## α-cristobalite SiO$_2$(101) surface with 4.9 single silanol groups per nm², surface O atom (bonded to H and Si, and to Hf of the adsorbate; level with the adsorbate-free surface's top heavy atom) beside reacted Hf(OEt)4 (turned into C8H21HfO4 (with H from the slab, on O)), coverage 0.61 per nm²
PBEsol ΔSCF on r²SCAN+rVV10 geometries results
remark: its lab check passed, but had no case like this; other products may be lower
BE(O 1s) relative to E$_{vac}$ of the surface prior to adsorption (single-line experimental calibration): 538.79 eV
O 1s chemical shift referenced to the substrate's own O 1s line: 0.85 eV

## clean monoclinic HfO$_2$(001) surface, surface O atom (bonded to Hf, and to O of the adsorbate; 0.7 Å above the adsorbate-free surface's top heavy atom) beside reacted O3 (split into O2 (on Hf) and O (on Hf and O)), coverage 0.95 per nm²
PBEsol ΔSCF on r²SCAN+rVV10 geometries results
remark: its lab check passed, but had no case like this; the surface is metastable, as it has a lower form; other products may be lower; less sure, as electrons probably drifted into a level that the hole pulls down
BE(O 1s) relative to E$_{vac}$ of the surface prior to adsorption (single-line experimental calibration): 538.46 eV
O 1s chemical shift referenced to the substrate's own O 1s line: 2.28 eV

## bare Rh(111) surface, O atom (in C4MoO4; bonded to C and Mo) of reacted Mo(CO)6 (split into C4MoO4 (on Rh) and 2 × CO (on Rh)), coverage 1.01 per nm²
r²SCAN ΔSCF on r²SCAN+rVV10 geometries results
remark: its lab check passed, but had no case like this; other products may be lower
O 1s XPS peak position on a Fermi-referenced binding-energy scale calibrated with one measured line: 530.83 eV

## gaseous isopropoxodimethylaluminium (AlMe2(OiPr)), O atom (bonded to C and Al), isolated molecule
HSE06 ΔSCF on r²SCAN+rVV10 geometries results
remark: its lab check passed, but lacked some of these elements
O 1s core-electron binding energy (CEBE) relative to vacuum after calibration to a single measured line: 536.75 eV
O 1s binding energy shift relative to O bonded to 2 H in gas-phase H$_2$O: -3.15 eV